Computed values

r2SCAN meta-GGA run on Si substituting for Ru at the Σ3 (112)[1-10] symmetric tilt grain boundary in CsCl-type RuAl, 2.29 solute atoms per nm² finished: d_min(Si-Ru) = 2.40 Å, d_min(Si-Al) = 2.60 Å, Q_Bader of solute Si = -0.48 e, normal expansion relative to the clean grain boundary = -0.02 Å